Simulation summary

Calculations on the (100) surface of Fe8Sn (I4/mmm, no. 139) (thickness t = 11.3 Å) with r2SCAN yield a D(E) averaged from about 0.2 eV below to about 0.2 eV above EF of 0.663 states/eV per atom, a spin polarization P close to the Fermi level of -52.53 % and a largest on-site spin moment of 3.071 μ_B.

Calculations on a cobalt-on-vanadium substitution (Co_V) in tetragonal spinel MnV2O4 (I41/amd, no. 141) (sublattice concentration 1/8) with r2SCAN (remark: not the ground state; doubtful: the cells may differ in a second way, such as a distortion that only some of them made, so their differences needn't come from the stated change) yield a D(E) averaged from about 0.4 eV below to about 0.4 eV above EF of 0.365 states/eV per atom.

With SevenNet-0 (machine-learned potential), we obtain for the neutral oxygen vacancy (VO) in CaCu3Sn4O12 (Im-3, no. 204) (40-atom supercell, elemental reference states) a formation energy E_f of 3.08 eV.

Calculations on the (110) surface of Mn2CoSn (F-43m, no. 216) (thickness t = 6.3 Å) with LDA yield a D(E) averaged from about 0.2 eV below to about 0.2 eV above EF of 1.172 states/eV per atom and a largest on-site spin moment of 3.455 μ_B.

Calculations on SnGe (Pmma, no. 51) with HSE06 (remark: doubtful: it includes the strain energy of another functional's geometry) yield a ΔHf of 0.07 eV atom⁻¹.

With r2SCAN, we obtain for the (11-20) surface of In3GaPAs3 (P3m1, no. 156) (thickness t = 4.2 Å) a CBM depth below vacuum of 3.56 eV.

With WC, we obtain for Mn5Rh (P-62m, no. 189) a D(E) averaged from about 0.2 eV below to about 0.2 eV above EF of 1.223 states/eV per atom.

With optB88-vdW, we obtain for a sheet of HgGaTeI (P3m1) (2 layers) (remark: doubtful) an ionization potential of 5.04 eV.

Calculations on a (100) film of Hf2IrCo2 (about 10 Å thick (on the ordered crystal's own axes), with Ni for the outermost Co) with PBEsol yield a D(E) averaged from about 0.2 eV below to about 0.2 eV above EF of 0.885 states/eV per atom.

With r2SCAN, we obtain for the neutral strontium vacancy (VSr) (site 2 of 2) in Sr3Fe2SnO9 (P-3, no. 147) (simulation box of 45 atoms) (remark: doubtful) a spin polarization P close to the Fermi level of 34.02 %.

With LDA, we obtain for Sn2GeS2Se4 (C2/m) a hole eff. mass (directional harmonic avg.) of 0.503 m₀.

With r2SCAN+SOC, we obtain for neutral platinum on the magnesium site (PtMg) (10-fold site) in Mg4YPt5 (P4/mmm, no. 123) (simulation box of 40 atoms) a D(E) averaged from about 0.4 eV below to about 0.4 eV above EF of 0.334 states/eV per atom.